Compound  Symmetry  Method  NN Si–Si separation [angstrom]  d_NN(V–Si) [angstrom]  d_NN(W–Si) [angstrom]
orthorhombic VW₂Si₆  C222  r²SCAN  2.48  2.50  2.54